First-principles data

crystal	symmetry	case	method	remark	density of states within about 0.2 eV of the Fermi level [states/eV per atom]
Ir₅Pd	P3̄m1	(101̄0)-oriented surface, 9.4 Å film	BLYP	-	1.187
Ca₅Ag₄Zn	P4/mmm	(110)-oriented surface, 7.8 Å film	DFT (PBEsol)	doubtful	0.719
BaCa₂Mg	P4mm	(110)-oriented surface, 8.7 Å film	r²SCAN+SOC	doubtful	1.272
BaSrZnAl	R3m	(112̄0)-oriented surface, 6.7 Å film	DFT-LDA	-	1.207
Ta2NbWRu2	Cmmm	(100) surface, 8.9 Å film	HISS	-	0.573
Zr₆VGa₂	-	(101̄0) slab, about 13 Å thick (on the ordered crystal's own axes), with In for the outermost Ga	DFT (PBEsol)	-	1.199
Ga₆Sn	P4/nbm	(100)-oriented surface, 8.6 Å film	HSE03	doubtful	0.341
Nb₂Ru₃Al	P4/mmm	-	BEEF-vdW	-	0.871